At the PBE+D3 level, Al1 In1 O3 [R3̄c] shows a mh* (harmonic average over directions) of 1.674 m_e.
According to PET-OMat-S (machine-learned potential), La2 Li2 Si2 Sn1 [Cmc2₁] has a heat of formation of -0.59 eV atom⁻¹.
According to rev-vdW-DF2, anatase TiO2 [I41/amd] (-2.4% uniaxial strain along [001]) has an energy relative to the unstrained structure of 2.543 meV/atom and a σ_uniaxial (tensile > 0) of -2.985 GPa.
According to LDA, Al1 As3 Ga3 Sb1 [Pmm2] has a mh* (harmonic average over directions) of 0.084 m_e, a Voigt–Reuss–Hill shear modulus of 40.36 GPa and a polycrystalline Young's modulus (Hill) of 101.3 GPa.
At the rev-vdW-DF2 level, Mo3 Se3 Te5 Ti1 [P3m1] (biaxially strained by -1.5% in the (0001) plane) shows an ε⊥ (normal to the (0001) plane) of 0.936 %.
At the PET-OMat-S (machine-learned potential) level, LaCu2Si [R-3m] shows a cell volume per atom of 18.6 Å3/atom.
At the PBEsol level, Cd5 Hg1 Se6 [P3m1] shows a lattice constant a of 4.308 Å, a cell length c of 21.09 Å, a density of 6.055 g/cm³ and an average nearest-neighbor distance of 2.636 Å.
According to PBE, Ba1 O6 Sr1 Ti2 [P4/mmm] (under uniaxial strain of +1.5% in the [001] direction) has a lattice constant a of 3.974 Å, a cell length c of 8.092 Å, a density of 5.415 g/cm³, an average nearest-neighbor distance of 2.154 Å, a minimum first-shell distance around Sr of 2.786 Å and a longest Sr bond length in the first coordination shell of 2.810 Å.